pristine RuAl(110), surface Ru atom (bonded to H, 6 Al and 4 Ru, and to C of the adsorbate; 0.2 Å above the adsorbate-free surface's top heavy atom; one of 2 alike) beside intact adsorbed (benzene)(1,3-cyclohexadiene)ruthenium, surface concentration Γ = 1.00 nm⁻² | RPBE ΔSCF on r²SCAN+rVV10 geometries (remark: its lab check passed, but had no case like this; partly dissociated, with a bond stretched by over 18%; at best metastable, as a reacted form is lower) | core-level Ru 3d5/2 binding-energy shift (relative to the substrate's own line): 0.25 eV